{"compound": "hafnium zirconium niobium selenide (HfZr2NbSe8)", "space_group": "R3m", "system": "pressurized to 4 GPa", "method": "optB86b-vdW", "theoretical E_g [eV]": 0.00}